DFT results

crystal  symmetry  theory  result
cubic KEuFeH6  F-43m  r2SCAN meta-GGA  magnetisation μ0M 0.67 T
orthorhombic VMn3Rh4  Pmmm  r2SCAN meta-GGA  magnetisation μ0M 1.48 T; spin polarization ratio at the Fermi level 57 %
orthorhombic CsBeMnSe3  Cmcm  r2SCAN+rVV10  magnetisation μ0M 0.31 T; spin polarization ratio at the Fermi level 100 %
orthorhombic Ca3Cu2V3O12  Fddd  r2SCAN+U  magnetisation μ0M 0.049 T; spin polarization ratio at the Fermi level -100 %
monoclinic Y2NiAlO6  P21/c  r2SCAN+U  magnetisation μ0M 0.11 T
cubic FrEuF3  Pm-3m  r2SCAN meta-GGA  magnetisation μ0M 0.74 T; spin polarization ratio at the Fermi level 91 %
rhombohedral Cs3Rb3AlF8  R-3m  r2SCAN meta-GGA  magnetisation μ0M 0.028 T; spin polarization ratio at the Fermi level 46 %
tetragonal Y3RhIr2  P4/mmm  r2SCAN meta-GGA  magnetisation μ0M 0.029 T; spin polarization ratio at the Fermi level 20 %
rhombohedral NaAg2CrBr6  R3  r2SCAN+U+rVV10  magnetisation μ0M 0.13 T
Li3MnAl2O6  P-1  r2SCAN+U  magnetisation μ0M 0.40 T
monoclinic Pd4Pt3Ag2  C2/m  r2SCAN meta-GGA  magnetisation μ0M 0.077 T; spin polarization ratio at the Fermi level -10 %
tetragonal Ti3CrIr2  P4/mmm  r2SCAN meta-GGA  magnetisation μ0M 0.047 T; spin polarization ratio at the Fermi level -38 %